DFT results

compound; space group; system; method; remark; mean electron mass [electron masses]
SrPtF6; Fm-3m; +3% biaxial strain in the (001) plane; LDA; doubtful; 1.49
BeHgZn2S3Se; Cm; -; GGA-PBEsol; -; 0.15